We ran DFT (r2SCAN) on monoclinic (P21/c) Hf0.5Zr0.5O2 with Ga on 6.25% of the cation sites, Sc on 6.25% of the cation sites and compensating vacancies on 3.12% of the O sites (stress-free, one quasi-random Hf14Zr14Ga2Sc2O62 cell) and found that its ⟨ε^S⟩, static relative permittivity is 18.7, its smallest principal component of the clamped static dielectric tensor is 16.0, its intermediate principal value of the clamped static dielectric tensor is 19.1 and its largest principal low-frequency dielectric constant, clamped (fixed strain) is 21.0. We ran DFT (PBEsol) on zinc-doped Hf0.5Zr0.5O2 in the polar Pca2_1 phase, Zn on 3.12% of cation sites with compensating V_O on 1.56% of O sites ((001) film at +2% biaxial strain, one quasi-random Zr16Hf15ZnO63 cell) (remark: not checked against measurements) and found that its ⟨ε^S⟩, static relative permittivity is 26.7, its ε_zz^S (static, z along the film normal) is 27.4, its ε_∞ (mean) is 5.27, its clamped static relative permittivity along a (long axis) is 22.4, its constant-strain static dielectric constant, b-axis component is 30.4 and its polar-axis (c) static dielectric constant, strain-clamped is 27.4. When tetragonal (P42/nmc) HfO2 with Ti on 6.25% of the cation sites (clamped to the polar phase's (001) plane at -1% biaxial strain, in its own lowest orientation, one quasi-random Hf30Ti2O64 cell) is calculated with DFT (r2SCAN) (remark: the same calculation in r2SCAN+rVV10 missed its lab check; the tetragonal cell is distorted, and is tetragonal only on average), the ⟨ε^S⟩, static relative permittivity is 28.1, the out-of-plane static permittivity at fixed strain, fourfold axis in plane is 32.0, the smallest principal component of the clamped static dielectric tensor is 18.9, the intermediate principal value of the clamped static dielectric tensor is 31.9 and the largest principal low-frequency dielectric constant, clamped (fixed strain) is 33.3. When P42/nmc-phase Hf0.5Zr0.5O2 with 6.25% Y cation substitution, charge-compensated by vacancies on 1.56% of O sites, plus uncompensated vacancies on another 3.12% of O sites (stress-free, one quasi-random Hf15Zr15Y2O61 cell) is calculated with DFT (LDA) (remark: the same calculation in r2SCAN+rVV10 missed its lab check), the ⟨ε^S⟩, static relative permittivity is 37.2, the smallest principal component of the clamped static dielectric tensor is 23.3, the intermediate principal value of the clamped static dielectric tensor is 41.1 and the largest principal low-frequency dielectric constant, clamped (fixed strain) is 47.2. We ran DFT (r2SCAN) on monoclinic (P21/c) HfO2 with Sr on 6.25% of the cation sites and compensating vacancies on 3.12% of the O sites, with the dopants filling adjacent cation planes in turn, normal to the polar phase's c axis (stress-free, Hf30Sr2O62 cell) and found that its ⟨ε^S⟩, static relative permittivity is 17.5, its smallest principal component of the clamped static dielectric tensor is 15.1, its intermediate principal value of the clamped static dielectric tensor is 17.9 and its largest principal low-frequency dielectric constant, clamped (fixed strain) is 19.4. We ran DFT (r2SCAN) on tetragonal P42/nmc ZrO2 with Y and Nb substituting 6.25% and 6.25% of the cations, respectively (clamped to the polar phase's (001) plane at 0% biaxial strain, in its own lowest orientation, one quasi-random Zr28Y2Nb2O64 cell) (remark: the same calculation in r2SCAN+rVV10 missed its lab check) and found that its ⟨ε^S⟩, static relative permittivity is 52.2, its out-of-plane static permittivity at fixed strain, fourfold axis in plane is 71.9, its smallest principal component of the clamped static dielectric tensor is 19.0, its intermediate principal value of the clamped static dielectric tensor is 65.6 and its largest principal low-frequency dielectric constant, clamped (fixed strain) is 72.1. When monoclinic (P21/c) ZrO2 where Gd and Ti occupy 12.5% and 6.25% of the cation sites and compensating vacancies occupy 3.12% of the O sites (stress-free, one quasi-random Zr26Gd4Ti2O62 cell) is calculated with hybrid DFT (HSE06), the ⟨ε^S⟩, static relative permittivity is 20.4, the smallest principal component of the clamped static dielectric tensor is 17.1, the intermediate principal value of the clamped static dielectric tensor is 21.2 and the largest principal low-frequency dielectric constant, clamped (fixed strain) is 22.7. We ran DFT (LDA) on rutile-phase TiO2 containing 2 La and 1 Mo in place of Ti atoms per 8 formula units (lowest arrangement found, stress-free, space group P1, the ideal rutile cell's axes a ≤ b, single domain at 0 K and fixed strain) (remark: the same calculation in r2SCAN+rVV10 missed its lab check; the rutile cell is partly reconstructed; the cell is polar, so this may be a frozen ferroelectric's response; undoped rutile TiO2 comes out much too soft) and found that its directionally averaged static relative permittivity ε_r is 30.3, its a-axis static dielectric constant is 33.3, its zero-frequency dielectric constant for E ∥ b is 35.0 and its ε_c(0) is 22.7. We ran DFT (LDA) on yttrium-doped ZrO2 in the polar Pca2_1 phase, Y on 6.25% of cation sites with compensating V_O on 1.56% of O sites ((111) film at -2% biaxial strain, one quasi-random Zr30Y2O63 cell) (remark: not checked against measurements) and found that its ⟨ε^S⟩, static relative permittivity is 24.7, its ε_zz^S (static, z along the film normal) is 24.8, its ε_∞ (mean) is 5.41, its clamped static relative permittivity along a (long axis) is 20.2, its constant-strain static dielectric constant, b-axis component is 25.1 and its polar-axis (c) static dielectric constant, strain-clamped is 28.7. When a rutile cell of 8 TiO2 formula units with 1 Ti replaced with Gd and 1 H inserted interstitially (lowest arrangement found, stress-free, space group P1, the ideal rutile cell's axes a ≤ b, single domain at 0 K and fixed strain) is calculated with DFT (PBEsol) (remark: the same calculation in r2SCAN+rVV10 missed its lab check; the cell is polar, so this may be a frozen ferroelectric's response; undoped rutile TiO2 comes out much too soft), the directionally averaged static relative permittivity ε_r is 60.9, the a-axis static dielectric constant is 51.6, the zero-frequency dielectric constant for E ∥ b is 60.7 and the ε_c(0) is 70.4. We ran DFT (PBEsol) on charge-compensated In-doped tetragonal ZrO2 (P42/nmc) with In on 6.25% of cation sites and vacancies on 1.56% of O sites (clamped to the polar phase's (001) plane at 0% biaxial strain, in its own lowest orientation, one quasi-random Zr30In2O63 cell) (remark: the same calculation in r2SCAN+rVV10 missed its lab check) and found that its ⟨ε^S⟩, static relative permittivity is 55.9, its out-of-plane static permittivity at fixed strain, fourfold axis in plane is 76.1, its smallest principal component of the clamped static dielectric tensor is 20.1, its intermediate principal value of the clamped static dielectric tensor is 67.7 and its largest principal low-frequency dielectric constant, clamped (fixed strain) is 80.0. When ytterbium-doped ZrO2 in the polar Pca2_1 phase, Yb on 12.5% of cation sites with compensating V_O on 3.12% of O sites (stress-free, one quasi-random Zr28Yb4O62 cell) is calculated with DFT (r2SCAN) (remark: linear only in small fields), the ⟨ε^S⟩, static relative permittivity is 30.1, the clamped static relative permittivity along a (long axis) is 22.8, the constant-strain static dielectric constant, b-axis component is 27.7 and the polar-axis (c) static dielectric constant, strain-clamped is 39.8. We ran DFT (LDA) on anatase-phase TiO2 with 1 N substituted for O and 1 H inserted interstitially in a cell of 8 formula units (lowest arrangement found, stress-free, space group Cm, the ideal anatase cell's axes a ≤ b, single domain at 0 K and fixed strain) (remark: the same calculation in r2SCAN+rVV10 missed its lab check) and found that its directionally averaged static relative permittivity ε_r is 43.2, its a-axis static dielectric constant is 48.9, its zero-frequency dielectric constant for E ∥ b is 53.5 and its ε_c(0) is 27.2. We ran DFT (LDA) on monoclinic (P21/c) ZrO2 with Ti on 6.25% of the cation sites (clamped to the polar phase's (111) plane at -1% biaxial strain, in its own lowest orientation, one quasi-random Zr30Ti2O64 cell) (remark: not checked against measurements; the monoclinic phase is strongly distorted) and found that its ⟨ε^S⟩, static relative permittivity is 24.6, its clamped out-of-plane static permittivity, long axis ≈55° and twofold axis ≈55° from the film normal, normal within its acute angle is 22.7, its ε_∞ (mean) is 5.39, its smallest principal component of the clamped static dielectric tensor is 17.8, its intermediate principal value of the clamped static dielectric tensor is 24.0 and its largest principal low-frequency dielectric constant, clamped (fixed strain) is 31.9. When magnesium-doped HfO2 in the polar Pca2_1 phase, Mg on 3.12% of cation sites with compensating V_O on 1.56% of O sites ((001) film at -3% biaxial strain, one quasi-random Hf31MgO63 cell) is calculated with DFT (r2SCAN) (remark: not checked against measurements), the ⟨ε^S⟩, static relative permittivity is 19.5, the ε_zz^S (static, z along the film normal) is 21.5, the ε_∞ (mean) is 4.67, the clamped static relative permittivity along a (long axis) is 17.1, the constant-strain static dielectric constant, b-axis component is 19.9 and the polar-axis (c) static dielectric constant, strain-clamped is 21.5. We ran DFT (LDA) on O-deficient, Al-doped monoclinic Hf0.5Zr0.5O2 (P21/c), 6.25% of cation sites holding Al and 1.56% of O sites empty for charge neutrality (clamped to the polar phase's (111) plane at +2% biaxial strain, in its own lowest orientation, one quasi-random Hf15Zr15Al2O63 cell) (remark: not checked against measurements) and found that its ⟨ε^S⟩, static relative permittivity is 19.8, its strain-clamped static relative permittivity normal to the film, long axis at about 55° and twofold axis at about 55° to the normal, which lies in the obtuse angle is 19.5, its ε_∞ (mean) is 5.19, its smallest principal component of the clamped static dielectric tensor is 16.8, its intermediate principal value of the clamped static dielectric tensor is 20.3 and its largest principal low-frequency dielectric constant, clamped (fixed strain) is 22.4. When the tetragonal (P42/nmc) phase of ZrO2 with cation-site Ta on 3.12% of cation sites and anion-site N on 1.56% of anion sites (stress-free, one quasi-random Zr31TaO63N cell) is calculated with r²SCAN+rVV10 (remark: this method missed its lab check), the ⟨ε^S⟩, static relative permittivity is 52.0, the smallest principal component of the clamped static dielectric tensor is 18.7, the intermediate principal value of the clamped static dielectric tensor is 64.6 and the largest principal low-frequency dielectric constant, clamped (fixed strain) is 72.7. We ran DFT (LDA) on tetragonal Y:HfO2 (space group P42/nmc) with 6.25% Y on the cation sublattice, 1.56% compensating vacancies on the O sublattice and sequential dopant filling of adjacent cation layers perpendicular to the polar phase's c axis (stress-free, Hf30Y2O63 cell) (remark: the same calculation in r2SCAN+rVV10 missed its lab check; the cell is held, and may deform if free) and found that its ⟨ε^S⟩, static relative permittivity is 40.4, its smallest principal component of the clamped static dielectric tensor is 21.9, its intermediate principal value of the clamped static dielectric tensor is 47.5 and its largest principal low-frequency dielectric constant, clamped (fixed strain) is 51.9. We ran DFT (PBEsol) on a (100) superlattice of rutile TiO2 and GeO2 (2 and 2 cation planes in turn, stress-free, space group Pmn21, the ideal rutile cell's axes, single domain at 0 K and fixed strain) (remark: the same calculation in r2SCAN+rVV10 missed its lab check; undoped rutile TiO2 comes out much too soft) and found that its directionally averaged static relative permittivity ε_r is 69.7, its ε_⊥(ω = 0) normal to the layers is 28.2, its a-axis static dielectric constant is 28.2, its zero-frequency dielectric constant for E ∥ b is 34.6 and its ε_c(0) is 146. When yttrium-doped ZrO2 in the polar Pca2_1 phase, Y on 12.5% of cation sites with compensating V_O on 3.12% of O sites ((001) film at +2% biaxial strain, one quasi-random Zr28Y4O62 cell) is calculated with DFT (LDA) (remark: not checked against measurements; a more distorted form of the stress-free polar phase is lower), the ⟨ε^S⟩, static relative permittivity is 26.3, the ε_zz^S (static, z along the film normal) is 29.2, the ε_∞ (mean) is 5.27, the clamped static relative permittivity along a (long axis) is 22.0, the constant-strain static dielectric constant, b-axis component is 27.6 and the polar-axis (c) static dielectric constant, strain-clamped is 29.2. We ran DFT (PBEsol) on polar orthorhombic (Pca21) Hf0.5Zr0.5O2 with Sc on 12.5% of the cation sites and Nb on 12.5% of the cation sites (stress-free, one quasi-random Hf12Zr12Sc4Nb4O64 cell) and found that its ⟨ε^S⟩, static relative permittivity is 26.2, its clamped static relative permittivity along a (long axis) is 23.1, its constant-strain static dielectric constant, b-axis component is 28.7 and its polar-axis (c) static dielectric constant, strain-clamped is 26.7. When polar orthorhombic ZrO2 with both Si substitution (3.12% of cation sites) and uncompensated O-site vacancies (3.12% of O sites) (stress-free, one quasi-random Zr31SiO62 cell) is calculated with DFT (PBEsol) (remark: not checked against measurements), the ⟨ε^S⟩, static relative permittivity is 26.8, the ε_∞ (mean) is 6.20, the clamped static relative permittivity along a (long axis) is 22.8, the constant-strain static dielectric constant, b-axis component is 28.6 and the polar-axis (c) static dielectric constant, strain-clamped is 28.9. When polar orthorhombic (Pca21) ZrO2 with Sr on 3.12% of the cation sites and W on 3.12% of the cation sites (stress-free, one quasi-random Zr30SrWO64 cell) is calculated with DFT (PBEsol), the ⟨ε^S⟩, static relative permittivity is 27.7, the clamped static relative permittivity along a (long axis) is 23.5, the constant-strain static dielectric constant, b-axis component is 30.4 and the polar-axis (c) static dielectric constant, strain-clamped is 29.2. When charge-compensated W-doped monoclinic HfO2 (P21/c) with W on 12.5% of the metal sites and metal vacancies on 6.25% of the metal sites (stress-free, one quasi-random Hf26W4O64 cell) is calculated with r²SCAN+rVV10, the ⟨ε^S⟩, static relative permittivity is 18.2, the smallest principal component of the clamped static dielectric tensor is 15.8, the intermediate principal value of the clamped static dielectric tensor is 18.7 and the largest principal low-frequency dielectric constant, clamped (fixed strain) is 20.1. When tetragonal (P42/nmc) HfO2 doped with 12.5 at.% Si (cation basis) (stress-free, one quasi-random Hf28Si4O64 cell) is calculated with DFT (r2SCAN) (remark: the same calculation in r2SCAN+rVV10 missed its lab check; the tetragonal cell is distorted, and is tetragonal only on average; the cell is held, and may deform if free), the ⟨ε^S⟩, static relative permittivity is 25.5, the smallest principal component of the clamped static dielectric tensor is 17.0, the intermediate principal value of the clamped static dielectric tensor is 24.3 and the largest principal low-frequency dielectric constant, clamped (fixed strain) is 35.2. When a rutile cell of 8 TiO2 formula units with 1 Ti replaced with In and 1 H inserted interstitially (lowest arrangement found, stress-free, space group P1, the ideal rutile cell's axes a ≤ b, single domain at 0 K and fixed strain) is calculated with DFT (LDA) (remark: the same calculation in r2SCAN+rVV10 missed its lab check; undoped rutile TiO2 comes out much too soft), the directionally averaged static relative permittivity ε_r is 80.1, the a-axis static dielectric constant is 80.9, the zero-frequency dielectric constant for E ∥ b is 82.2 and the ε_c(0) is 77.3. We ran DFT (PBEsol) on a SrTiO3–BaTiO3 perovskite superlattice with (001) orientation (1 and 3 cation planes in turn, stress-free, space group Cm, pseudocubic axes a ≤ b, single domain at 0 K and fixed strain) (remark: the same calculation in r2SCAN+rVV10 missed its lab check; functionals disagree over twofold along one direction; the cell is polar, so this may be a frozen ferroelectric's response; omits the quantum motion that keeps real SrTiO3 non-polar) and found that its directionally averaged static relative permittivity ε_r is 75.9, its ε_⊥(ω = 0) normal to the layers is 69.2, its a-axis static dielectric constant is 79.3, its zero-frequency dielectric constant for E ∥ b is 79.3 and its ε_c(0) is 69.1. When O-deficient, Yb-doped monoclinic HfO2 (P21/c), 6.25% of cation sites holding Yb and 1.56% of O sites empty for charge neutrality (stress-free, one quasi-random Hf30Yb2O63 cell) is calculated with DFT (r2SCAN), the ⟨ε^S⟩, static relative permittivity is 17.4, the smallest principal component of the clamped static dielectric tensor is 14.6, the intermediate principal value of the clamped static dielectric tensor is 18.1 and the largest principal low-frequency dielectric constant, clamped (fixed strain) is 19.5. We ran DFT (r2SCAN) on cerium-doped ZrO2 in the polar Pca2_1 phase, Ce on 6.25% of cation sites ((111) film at +3% biaxial strain, one quasi-random Zr30Ce2O64 cell) (remark: not checked against measurements; the polar phase is strongly distorted) and found that its ⟨ε^S⟩, static relative permittivity is 37.4, its ε_zz^S (static, z along the film normal) is 40.1, its ε_∞ (mean) is 5.12, its clamped static relative permittivity along a (long axis) is 23.1, its constant-strain static dielectric constant, b-axis component is 38.1 and its polar-axis (c) static dielectric constant, strain-clamped is 51.0. When baddeleyite-type (P21/c) ZrO2 with 3.12% of O sites left empty and no charge compensation of the vacancies (clamped to the polar phase's (001) plane at +2% biaxial strain, in its own lowest orientation, Zr32O62 cell) is calculated with DFT (LDA) (remark: not checked against measurements; the gap is narrow, which makes responses unsure), the ⟨ε^S⟩, static relative permittivity is 20.1, the low-frequency clamped dielectric constant normal to the film, long and twofold axes in-plane is 22.9, the ε_∞ (mean) is 6.19, the smallest principal component of the clamped static dielectric tensor is 16.7, the intermediate principal value of the clamped static dielectric tensor is 20.7 and the largest principal low-frequency dielectric constant, clamped (fixed strain) is 22.9. We ran DFT (LDA) on tetragonal (P42/nmc) HfO2 doped with 18.8 at.% Si (cation basis) (stress-free, one quasi-random Hf26Si6O64 cell) (remark: the same calculation in r2SCAN+rVV10 missed its lab check; the tetragonal cell is distorted, and is tetragonal only on average) and found that its ⟨ε^S⟩, static relative permittivity is 25.9, its smallest principal component of the clamped static dielectric tensor is 19.2, its intermediate principal value of the clamped static dielectric tensor is 23.5 and its largest principal low-frequency dielectric constant, clamped (fixed strain) is 35.2. When polar orthorhombic (Pca21) HfO2 with Sn on 3.12% of the cation sites (stress-free, one quasi-random Hf31SnO64 cell) is calculated with DFT (LDA), the ⟨ε^S⟩, static relative permittivity is 21.0, the clamped static relative permittivity along a (long axis) is 18.9, the constant-strain static dielectric constant, b-axis component is 23.2 and the polar-axis (c) static dielectric constant, strain-clamped is 21.0.